r2SCAN+rVV10 run on hydrogen-terminated GaN(0001) surface, reaction GaCH3(g) + H* → GaH(CH3)* (insertion in a surface bond) at a surface Ga atom, H on three top atoms in four, 1.05 nm² cell finished: d(Ga–Ga) at the TS (bond formed) = 2.66 Å, TS distance between the Ga and H atoms that become bonded = 1.57 Å, transition-state interatomic distance of the Ga–H bond broken in the reaction = 3.03 Å, lower bound on the magnitude of the imaginary frequency at the transition state = 150 cm-1